Computed values

## Ba3In2O4S2 (space group I4/mmm), (101) surface, 8.4 Å film
optPBE-vdW results
ionization potential (IP): 4.86 eV

## TiHf4SSe9 (space group Cm), 2D sheet, 2 layers
HSE06+D3 results
mean nearest-neighbour distance: 2.597 angstrom
z_max − z_min of the atomic positions: 9.530 angstrom
mean interlayer spacing ⟨d⟩: 6.328 angstrom

## Pb3O4 (trilead tetraoxide) (space group Pbam), Ir_{Pb} defect (site 1 of 2), 1 in 12
r2SCAN+rVV10 results
total magnetic moment per cell: 1 Bohr magnetons
largest on-site spin moment: 0.493 Bohr magnetons

## antifluorite Na2Se (space group Fm-3m), neutral H interstitial, 24-atom cell
SCAN results
total magnetic moment per cell: 1 Bohr magnetons
largest on-site spin moment: 0.218 Bohr magnetons

## TiW4 (space group I4/m)
MS-PBEl results
DOS within ~0.2 eV of E_F: 0.562 states/eV per atom

## Ta2Se3Te (space group P-6m2), neutral V_{Se} defect (site 2 of 3), 36-atom cell, from the pure elements
r2SCAN+D3(BJ) results
ΔE_f: 2.60 eV

## SnIrMnTi (space group F-43m), (110) surface plane, 6.5 Å film
PET-OMat-S (machine-learned potential) results
specific surface energy: 1.48 J m⁻²

## VMgGe (space group P4/nmm)
PBEsol results
DOS within ~0.2 eV of E_F: 0.532 states/eV per atom
shear modulus (VRH average): 51.85 GPa
Young's modulus E in the Hill approximation: 132.0 GPa
C11: 139.9 GPa
C12: 94.25 GPa
C13: 50.19 GPa